DFT (PBEsol) gives erbium oxyselenide [P3̄m1, #164] a magnetization M of 1.18 Bohr magnetons per atom. DFT-LDA gives gold replacing gallium in chalcopyrite silver selenogallate [I4̄2d, #122] (site fraction 1/8) (remark: doubtful: it includes the strain energy of another functional's geometry) a substitution energy of 2.36 eV. WC predicts that Sc₄TiN₄ [I4/m, #87] (remark: doubtful: it includes the strain energy of another functional's geometry) has a formation energy per atom of -2.07 eV per atom. r²SCAN+rVV10 predicts that cobalt replacing germanium in Fe₃Ge [Pm3̄m, #221] (site fraction 1/8) has a density of states within about 0.4 eV of the Fermi energy of 0.526 states/eV per atom, a spin polarization near EF of -19.09 % and a largest local magnetic moment (spin contribution) of 2.726 μB. r2SCAN meta-GGA predicts that a neutral arsenic vacancy defect (next to 6 Cu and 1 Mg) in MgCuAs [P3m1, #156] (54-atom supercell, referenced to the pure elements) has a defect formation energy of 2.16 eV. HSE06 hybrid DFT predicts that ordered Cs₀.₅Na₂.₅Bi [P3m1, #156] has a formation energy per atom of -0.43 eV per atom. HSEsol+SOC predicts that Ta₂IrAl₃ [P6₃/mmc, #194] has a density of states within about 0.4 eV of the Fermi energy of 0.394 states/eV per atom. mBEEF gives PtI2Br [C2/c] (remark: doubtful: it includes the strain energy of another functional's geometry) a formation energy per atom of -0.30 eV per atom. DFT (PBEsol) gives a (001) film of Rh (about 9 Å thick) a lattice constant a of 2.680 Å, an average nearest-neighbour interatomic distance of 2.633 Å and a vertical distance between the top and bottom atoms of 7.440 Å. vdW-DF-C09 predicts that the (1 0 0) surface plane of V₇Cr [I4/mmm, #139] (8.3 Å slab) (remark: doubtful: it includes the strain energy of another functional's geometry) has a surface energy γ of 3.05 J/m^2. PET-OMat-S (machine-learned potential) gives the (001) surface of Pt2Pd2Sn [C2/m] (13.3 Å film) a surface energy γ of 1.62 J/m^2. HSE06 hybrid DFT gives a neutral sulfur vacancy defect (site 1 of 3) in a sheet of Hf₂PtS₃Se₃ (27-atom supercell, referenced to the pure elements) a defect formation energy of 1.97 eV. r2SCAN meta-GGA gives the (1 0 0) surface plane of TaW₂B₄ [Immm, #71] (7.7 Å slab) a density of states within about 0.2 eV of the Fermi energy of 0.487 states/eV per atom. r2SCAN meta-GGA gives the (1 1 0) surface plane of LiLuNiGe [F4̄3m, #216] (6.5 Å slab) an average nearest-neighbour interatomic distance of 2.515 Å, a film thickness t from the outermost nuclear positions of 7.131 Å and a smallest interatomic separation of 2.374 Å. DFT (PBEsol) gives indium replacing cadmium (site 1 of 3) in MgCd₃Hg₂Te₆ [P3m1, #156] (site fraction 1/9) (remark: doubtful) a substitution energy of 0.65 eV. HSE06 hybrid DFT predicts that Sn substituting for Te in stannite Cu2HgSiTe4 [I-42m] (1 in 16) has a computed energy separation between the highest filled and lowest empty states of 0.000 eV. HISS predicts that a neutral Y vacancy in YMn2Ge2 [I4/mmm] (25-atom cell) has a density of states within about 0.4 eV of the Fermi energy of 0.236 states/eV per atom, a spin polarization near EF of -17.57 %, a net magnetic moment of the simulation cell (spin only) of 40.96 μB and a largest local magnetic moment (spin contribution) of 4.233 μB. HSE12s gives the (010) surface of NiPS [P21/c] (5.5 Å film) (remark: doubtful: it includes the strain energy of another functional's geometry) a surface energy γ of 0.41 J/m^2. DFT (PBEsol) predicts that the (1 0 0) surface plane of MgAg₈In₂ [C2/m, #12] (13.9 Å slab) has a work function of 4.20 eV. HSE06 hybrid DFT gives Pt substituting for Ag in AgP3O8 [C2/m] (1 in 4) a computed largest energy gap near the Fermi level of 2.383 eV, a computed energy separation between the highest filled and lowest empty states of 2.383 eV and a net magnetic moment of the simulation cell (spin only) of 1 μB. r2SCAN meta-GGA gives the (1 0 0) surface plane of lead(II) zirconate [P2₁/c, #14] (13.9 Å slab) an ionisation energy of 5.47 eV. PBEsol+DMFT predicts that palladium(II) hexafluoropalladate(IV) [P321, #150] has a largest long-lived d-shell local moment in the paramagnetic state of 1.088 μB and a largest instantaneous d-shell moment m_inst of 1.511 μB. rSCAN predicts that a two-dimensional (2D) nanosheet of Pb₅SnSe₆ [Amm2, #38] (number of layers: 2) (remark: doubtful) has an ionisation energy of 4.29 eV. r2SCAN meta-GGA predicts that the (1 0 0) surface plane of BaLaNiRuO₆ [I4̄, #82] (5.5 Å slab) (remark: doubtful: the run may have ended in a false, metastable or unconverged electronic or spin state) has a largest local magnetic moment (spin contribution) of 1.498 μB. DFT (PBEsol) predicts that La2NiN2 [Fmmm] has a V/N of 16.5 A^3/atom. PBE0 gives La₂Y₃LuO₉ [P3m1, #156] a computed largest energy gap near the Fermi level of 6.266 eV and a computed energy separation between the highest filled and lowest empty states of 6.266 eV. MACE-MPA-0 (machine-learned potential) predicts that YVGe [P4/nmm] has a second-order elastic constant C44 of 5.49 GPa and a Poisson's ratio (Hill) of 0.384. DFT (PBEsol) gives Sb substituting for S (site 1 of 2) in Cd2SSe [I212121] (1 in 8) a computed energy separation between the highest filled and lowest empty states of 0.000 eV. HSE06 hybrid DFT gives MnFe₂PtNi₂ [Pm, #6] a density of states within about 0.4 eV of the Fermi energy of 0.320 states/eV per atom, a spin polarization near EF of -34.04 % and a largest local magnetic moment (spin contribution) of 3.951 μB. HSE06 hybrid DFT predicts that the (1 0 0) surface plane of Zn₃SSeTe [Imm2, #44] (6.0 Å slab) has a computed direct band gap of 2.417 eV. MACE-MPA-0 (machine-learned potential) gives Y₂Sc₂CSn₂ [I4/mmm, #139] (remark: without LO-TO splitting) a highest-frequency Γ mode without LO–TO splitting of 449 cm-1. DFT (PBEsol) predicts that a neutral zirconium vacancy defect (next to 5 Se and 1 Te) in a sheet of ordered ZrSe₁.₅Te₀.₅ (24-atom supercell) has a computed largest energy gap near the Fermi level of 0.830 eV and a computed energy separation between the highest filled and lowest empty states of 0.830 eV.